Computed values

Within r2SCAN on r2SCAN+rVV10 geometries, a substrate-free film of 7 cation layers cut parallel to (0001) from a wurtzite-type AlN crystal (P63mc) (2×2 slab, 3 OH⁻ on the positive face and 3 H⁺ on the negative face, 1 Sc on the Al sublattice per 33 Å² cell, in the outermost cation layer next to the H⁺-covered face) (remark: not checked against measurements) is found to have a solution energy (taking up rock-salt ScN and giving off wurtzite AlN) of 1.559 eV per Sc.